Calculated properties

- Li2SrO2 [P-3m1]: AFQMC cohesive energy 4.437 eV/atom
- SrMgO2 [P4/nmm]: AFQMC cohesive energy 5.066 eV/atom
- H2SeSr2 [No. 139]: AFQMC cohesive energy 3.413 eV/atom
- AlClS [No. 2]: AFQMC cohesive energy 4.181 eV/atom
- GaO4Sb [No. 14]: AFQMC cohesive energy 4.571 eV/atom
- O2SrZn [No. 166]: AFQMC cohesive energy 4.300 eV/atom
- POF [P21]: AFQMC cohesive energy 4.364 eV/atom
- Ba2F6Zn [No. 164]: AFQMC cohesive energy 4.789 eV/atom